Simulation summary

first transition state in the aqueous cleavage of the Si-O bond of Si(CH3)(OH)2-OSi(OH)3 (a cluster model of a low-k organosilicate) by water, 3 further explicit waters, in pure water, associative path; at this point: Si-O forms and 2 H transfers
functional: ωB97M-V/SMD//B3LYP-D4
WBI(Si–O_leaving): 0.64
partial charge on the central Si from IAO population analysis: 1.78 e
leaving O atom charge (IAO): -1.02 e
Wiberg bond index (WBI) for the incipient Si–O bond: 0.50

loss of fluorine from Al(CH3CH(CH2)CH3)2F* to form Al(CH3CH(CH2)CH3)2* and F* on aluminum-terminated Al3Ta(110)
functional: r2SCAN+rVV10//rev-vdW-DF2
remark: the same calculation in rev-vdW-DF2 missed its lab check; the top lies below the separated reactants or products
energy barrier for the surface reaction from the adsorbed initial state: 0.81 eV
apparent activation energy relative to the gas-phase reactant: -1.35 eV

gas-phase dissociative electron attachment e⁻ + Ir(acac) → Ir⁻ + acac, acac: acetylacetonato
functional: r2SCAN-D4//ωB97X-D3(BJ)
remark: not checked against measurements
thermochemical threshold at 0 K: 1.84 eV

CH3CCH adsorbed at the Si-terminated (011) face of MnP-structured RhSi, with axes b < a < c
functional: optB88-vdW//rev-vdW-DF2
remark: the same calculation in rev-vdW-DF2 missed its lab check
adsorption energy E_ads (negative = bound): -2.06 eV
formation energy relative to CH4(g) and H2(g): 2.71 eV

gas-phase dissociative ionization e⁻ + FeCpH(CO) → FeCpH + CO⁺ + 2 e⁻
functional: ωB97M-V//ωB97X-D3(BJ)
remark: not checked against measurements
thermochemical threshold at 0 K: 14.91 eV

a 5-atom Ti cluster on bare TiN(100), lowest flat-lying form
functional: r2SCAN+rVV10
minimum Ti–Ti distance within the cluster: 2.62 angstrom
minimum distance to surface N atoms: 1.94 angstrom
sum of the Bader charges of the cluster atoms: 1.86 e
net Hirshfeld spin moment of the cluster: 3.1 Bohr magnetons
adhesion energy relative to the free cluster frozen in its supported geometry (positive = bound): 12.63 eV

aqueous Ge–Si oxidation reaction between H2O2 and the Ge(SiH3)(OH)2–SiH3 molecular cluster model of SiGe, 3 further explicit waters, etchant at 1 mol/L, multistep oxidation
functional: DLPNO-CCSD(T)/CBS//B3LYP-D4 plus ωB97M-V/SMD solvation
remark: this method missed its lab check; the change with temperature is unreliable; ωB97M-V's barriers for Ge and SiGe are far above those from measured etch rates
log10 k (Eyring, per bond, k in s⁻¹, 80 °C, 1 M etchant): -3.4

CaF2 [Fm-3m], La on Ca's site
functional: r2SCAN
remark: this charge state isn't settled
shortest La–F bond length, q = 0: 2.43 angstrom
La dopant offset from the lattice site at q = 0: 0.14 angstrom
shortest La–F bond length, q = -1: 2.37 angstrom
La dopant offset from the lattice site at q = -1: 0.21 angstrom
shortest La–F bond length, q = -2: 2.40 angstrom
La dopant offset from the lattice site at q = -2: 0.24 angstrom

the reaction CCHC* → CHC* + C* on Ru(0001) precovered with 3.9 CN per nm², 1.02 nm² cell
functional: optB88-vdW//rev-vdW-DF2
remark: not checked against measurements; the layer rearranges into a higher form than its reference, and a lower one may exist
reaction energy at infinite separation of the adsorbed species: 0.29 eV

Al0.67Sc0.33N (wurtzite), Y content 16.7% of cation sites, (0001) film at -2% biaxial strain, one quasi-random Al24Sc16Y8N48 cell
functional: LDA
remark: not checked against measurements
longitudinal sound velocity v_33^D: 7.72 km/s

alpha-gallium sesquioxide, substitutional Zr impurity at the Ga site
functional: HSE06
remark: this method missed its lab check
q_max (stable charge states): 1 e
lowest stable charge state: 0.00 e

the reaction SiH2N(CH3)2* → SiHN(CH3)2* + H* on Ru/Si-terminated CsCl-type RuSi(110)
functional: harmonic transition-state theory on optB88-vdW//rev-vdW-DF2
remark: the same calculation in rev-vdW-DF2 missed its lab check on barriers
log10 of the forward rate constant in s⁻¹ at 200 °C: 9.0
log10 of the forward rate constant in s⁻¹ at 300 °C: 9.9
log10 of the forward rate constant in s⁻¹ at 400 °C: 10.5
common logarithm of the rate constant of the back reaction in s⁻¹ per site, at 300 °C and unit coverages: 10.4

reaction GeF2(OH)(g) + e⁻ → GeF(OH)⁺(g) + F(g) + 2e⁻
functional: ωB97M-V//ωB97X-D3(BJ)
remark: not checked against measurements
thermochemical threshold at 0 K: 13.46 eV

reactant complex of the gas-phase oxidative addition Ir(Me-amd)(CO)2 + HCl → IrH(Me-amd)Cl(CO)2, singlet; Me-amd: N,N'-dimethylacetamidinate
functional: r2SCAN-D4//ωB97X-D3(BJ)
remark: not checked against measurements
enthalpy relative to the separated reactants at 298 K: -40.9 kJ/mol

clean C54-TiSi2(001), surface Ti atom (bonded to 8 Si, and to Cl of the adsorbate; 0.1 Å above the adsorbate-free surface's top heavy atom) beside intact adsorbed MoO2Cl2, coverage 0.64 per nm²
functional: RPBE ΔSCF on r2SCAN+rVV10 geometries
remark: its lab check passed, but had no case like this; the thin slab distorts; the surface is metastable, as it has a lower form; partly dissociated, with a bond stretched by over 18%; its calibration, in a metal, may not carry over; at best metastable, as a reacted form is lower
Ti 2p3/2 XPS peak position on a Fermi-referenced binding-energy scale calibrated with one measured line: 454.07 eV

polar orthorhombic (Pca21) ZrO2 with Ga on 12.5% of the cation sites and Ta on 12.5% of the cation sites, stress-free, one quasi-random Zr24Ga4Ta4O64 cell
functional: r2SCAN+rVV10
average Bader charge per Ga atom: 2.01 e
average Bader charge per Zr atom: 2.69 e
average Bader charge per Ta atom: 3.03 e
average Bader charge per O atom: -1.32 e